Calculated properties

With optB86b-vdW, we obtain for CuAl5 (P-3m1) (-3% uniaxial strain along [0001]) a density of states within about 0.4 eV of the Fermi level of 0.357 states/eV per atom, an energy relative to the unstrained cell of 3.367 meV/atom and a uniaxial stress, positive in tension of -1.372 GPa.
Calculations on EuSn3 intermetallic (P4/mmm) with PBEsol yield a density of states within about 0.4 eV of the Fermi level of 0.941 states/eV per atom and a largest spin moment on one atom of 6.721 μB.
With WC+SOC, we obtain for TiB (Pnma) a density of states within about 0.4 eV of the Fermi level of 0.534 states/eV per atom.
Calculations on the lanthanum thorium tungsten boride LaThW2B8 (Amm2) with r²SCAN+D3(BJ)-ATM+SOC yield a density of states within about 0.4 eV of the Fermi level of 0.233 states/eV per atom.
With PBE, we obtain for CNNbW (P3m1) (biaxial ε∥ = -1.2%, (0001) plane) a density of states within about 0.4 eV of the Fermi level of 0.403 states/eV per atom, an energy relative to the unstrained cell of 6.923 meV/atom and a mean in-plane stress, positive in tension of -8.582 GPa.
With PBE+D3(BJ), we obtain for the niobium molybdenum hafnium sulfide NbMo2HfS8 (P-6m2) a density of states within about 0.4 eV of the Fermi level of 0.285 states/eV per atom.
With PBEsol, we obtain for IrNi2Cu intermetallic (P4/mmm) a density of states within about 0.4 eV of the Fermi level of 1.529 states/eV per atom, a spin polarisation near the Fermi level of -20.81 % and a largest spin moment on one atom of 0.437 μB.
Calculations on CGe7Pb2Si6 (P3m1) (0.5 GPa) with PBE yield a density of states within about 0.4 eV of the Fermi level of 0.200 states/eV per atom.
Calculations on Ni (Fm-3m) (no spin) with PBE (remark: doubtful) yield a density of states within about 0.4 eV of the Fermi level of 2.107 states/eV per atom.
Calculations on the tantalum arsenide Ta5As6 (P6_3/mcm) (in the Ta5P6 lattice) with PBE yield a density of states within about 0.4 eV of the Fermi level of 0.451 states/eV per atom.
With GFN1-xTB (tight binding), we obtain for TiPt3S6Se2 (P3m1) (-2.4% biaxial strain in the (0001) plane) a density of states within about 0.4 eV of the Fermi level of 0.680 states/eV per atom, an energy relative to the unstrained cell of 5.946 meV/atom and a mean in-plane stress, positive in tension of -1.963 GPa.
Calculations on the manganese cobalt sulfide MnCoS (F-43m) with PBEsol yield a density of states within about 0.4 eV of the Fermi level of 0.643 states/eV per atom, a spin polarisation near the Fermi level of 93.38 % and a largest spin moment on one atom of 3.297 μB.
With SCAN, we obtain for ordered Zr0.5Ti0.5GeSi (P2) (biaxial ε∥ = +1%, (001) plane) a density of states within about 0.4 eV of the Fermi level of 0.355 states/eV per atom.
Calculations on the hafnium titanium tantalum oxide Hf2TiTaO8 (P2) with PBEsol (remark: doubtful) yield a density of states within about 0.4 eV of the Fermi level of 0.312 states/eV per atom and a spin polarisation near the Fermi level of 72.28 %.
Calculations on the iron sulfide FeS (I-4m2) with LDA (remark: doubtful: the cells may be in different spin or electronic states, so their differences needn't come from the stated change) yield a density of states within about 0.4 eV of the Fermi level of 0.865 states/eV per atom and a highest zone-centre vibration of the computed cell of 486.1 cm⁻¹.
With r²SCAN, we obtain for CaMgCo2Al8 (Cmmm) (+2% biaxial strain in the (001) plane, other dimensions held) a density of states within about 0.4 eV of the Fermi level of 0.264 states/eV per atom.
With PBE, we obtain for the palladium platinum telluride PdPt2Te3 (Cmc2_1) (biaxial ε∥ = +2%, (001) plane) a density of states within about 0.4 eV of the Fermi level of 0.585 states/eV per atom and a mean in-plane stress, positive in tension of 3.323 GPa.
Calculations on W5MoN6 (P3m1) (+2.25% shear strain between [0001] and [1-100]) with PBE yield a density of states within about 0.4 eV of the Fermi level of 0.658 states/eV per atom.
Calculations on Na8InHg3Pb4 intermetallic (P-6m2) (+3% biaxial strain in (0001), no Poisson relaxation) with PBEsol+D3(BJ) yield a density of states within about 0.4 eV of the Fermi level of 0.341 states/eV per atom.
With PBE, we obtain for Ta2NbWO8 (C2/m) (-2.4% biaxial strain in the (001) plane) a density of states within about 0.4 eV of the Fermi level of 0.416 states/eV per atom, an energy relative to the unstrained cell of 12.58 meV/atom and a mean in-plane stress, positive in tension of -7.229 GPa.
With rVV10, we obtain for CuC5As3H4S (P2_1) (4 GPa) a density of states within about 0.4 eV of the Fermi level of 0.157 states/eV per atom.
With PBEsol, we obtain for CdMnSSe (R3m) (biaxial ε∥ = -1%, (0001) plane) a density of states within about 0.4 eV of the Fermi level of 0.210 states/eV per atom, a largest spin moment on one atom of 4.102 μB, an energy relative to the unstrained cell of 1.508 meV/atom and a mean in-plane stress, positive in tension of -1.105 GPa.
Calculations on the tantalum tungsten titanium carbide Ta4WTi2C7 (Cm) (biaxial ε∥ = -0.8%, (001) plane) with LDA (remark: doubtful: the average over energy may be far from the value at the Fermi level itself, and can even change the other way) yield a density of states within about 0.4 eV of the Fermi level of 0.315 states/eV per atom.
With PBEsol, we obtain for FeO2Se2Ta (P2/m) (ε_[001] = -1.5%, uniaxial) a density of states within about 0.4 eV of the Fermi level of 0.523 states/eV per atom, a largest spin moment on one atom of 3.071 μB, an energy relative to the unstrained cell of 1.068 meV/atom and a uniaxial stress, positive in tension of -1.365 GPa.